Calculations on HgTe (F-43m) (at 2 GPa) with DFT-PBEsol yield a unit-cell parameter a of 6.419 Å, a density ρ of 8.243 g cm⁻³, an average nearest-neighbor distance of 2.779 Å, a shortest Hg–neighbor distance in the first coordination shell of 2.779 Å, a distance from Hg to its farthest first-shell neighbor of 2.779 Å and a volumetric change of -4.155 %. As measured, HgTe (F-43m) at ambient pressure has a density of 8.17 g/cm³. As measured, HgTe (zincblende, F-43m) at ambient pressure has a = 6.463 Å (300 K).